Calculated properties

Ni in place of one Si atom in the top plane of the Mo/Si-terminated tetragonal MoSi2(110) surface; RPBE on rescaled rev-vdW-DF2 geometries (remark: the same calculation in rev-vdW-DF2 missed its lab check on pure metals); substitution energy (Ni taken from ferromagnetic solid Ni, Si returned to solid Si) 0.11 eV; segregation energy (from the like site 4.5 Å deep, negative if this site is favored) -1.58 eV